DFT results

Formula & Space group & Functional & Remark & Result \\
\hline
rhombohedral Ga$_{2}$Al$_{3}$P$_{2}$As$_{3}$ & R3m, rhombohedral & DFT (PBEsol) & - & calculated band gap 1.17 eV \\
Co8B3C & P422 & SevenNet-l3i5 (machine-learned potential) & - & formation energy -0.15 eV/atom \\
tetragonal RuGe$_{2}$ & I4/mcm, tetragonal & DFT (PBEsol) & - & bulk modulus 172 GPa \\
tetragonal Au$_{2}$InBi$_{2}$Sb & P$\bar{4}$m2, tetragonal & r2SCAN meta-GGA & - & volume 27.1 Å³/atom \\
Cd4Mg2STe5 & P3m1 & DFT-LDA & - & volume 31.6 Å³/atom \\
tetragonal LaRu$_{2}$P$_{2}$ & I4/mmm, tetragonal & r2SCAN meta-GGA & without LO-TO splitting & highest zone-center phonon 397 cm-1 \\
Cs2PdSe2 & Immm & DFT (PBEsol) & doubtful & mean electronic relative permittivity 6.685; long-wavelength refractive index (mean over directions) 2.586 \\
rhombohedral Na$_{2}$SnGeI$_{6}$ & R3, rhombohedral & HSE06 hybrid DFT & doubtful: this method may have relaxed the cell to another structure than the given one & lowest optical phonon at the zone centre (negative if imaginary) 22.76 cm⁻¹ \\